compound; symmetry; method; result
trigonal AgBr6NaPu; P-31c; r2SCAN+rVV10; saturation magnetization 0.17 T
triclinic C4Fe11Mo; P1; r2SCAN meta-GGA; "saturation magnetization 1.90 T; spin polarisation at the Fermi level -36 %"
Sc5Zr; Amm2; r2SCAN meta-GGA; "saturation magnetization 0.021 T; spin polarisation at the Fermi level 2 %"
tetragonal Ga4Mn5V; P4/mmm; r2SCAN meta-GGA; "saturation magnetization 0.66 T; spin polarisation at the Fermi level -11 %"
monoclinic O8PbPuV2; C2/m; r2SCAN+U; saturation magnetization 0.24 T
orthorhombic CuKNpS3; Cmcm; r2SCAN meta-GGA; saturation magnetization 0.24 T
orthorhombic LaRuY2; Pnma; r2SCAN meta-GGA; "saturation magnetization 0.025 T; spin polarisation at the Fermi level 13 %"
orthorhombic Ga2Sr6Zn; Immm; r2SCAN meta-GGA; "saturation magnetization 0.007 T; spin polarisation at the Fermi level 3 %"
monoclinic CrHfMn; Pm; r2SCAN meta-GGA; "saturation magnetization 0.017 T; spin polarisation at the Fermi level 14 %"
monoclinic Si4Y5; P21/c; r2SCAN meta-GGA; "saturation magnetization 0.023 T; spin polarisation at the Fermi level 23 %"
tetragonal AuCNbTi2; P4/mmm; r2SCAN meta-GGA; "saturation magnetization 0.15 T; spin polarisation at the Fermi level 59 %"
cubic Cr4LiNiSe8; F-43m; r2SCAN meta-GGA; "saturation magnetization 0.38 T; spin polarisation at the Fermi level 54 %"
CoNi2; I41/amd; r2SCAN meta-GGA; "saturation magnetization 1.24 T; spin polarisation at the Fermi level -66 %"
rhombohedral La3MnNi8; R3m; r2SCAN meta-GGA; "saturation magnetization 0.33 T; spin polarisation at the Fermi level -17 %"
tetragonal CaLa4Zn5; P4/mmm; r2SCAN meta-GGA; "saturation magnetization 0.002 T; spin polarisation at the Fermi level 0.0 %"
monoclinic Au5FePd4; C2/m; r2SCAN meta-GGA; "saturation magnetization 0.29 T; spin polarisation at the Fermi level -42 %"